DFT results

* silicon dangling bond with two Si neighbors and one O neighbor, near the interface between Si(001) and HfO$_2$, 0.4 Å into the Si from interface 1, the upper (001) face of Si against HfO2, total charge 0, reaction: Si• + NH3 → Si-NH2 + H: DFT-r2SCAN (remark: one path at one site in one model; the bonds that change differ from those named; the released atom ends up bonded, not free; the products have a lower arrangement; not checked against measurements) final-state energy on the reaction path, measured from the unreacted neutral dangling bond and isolated NH$_3$ 0.15 eV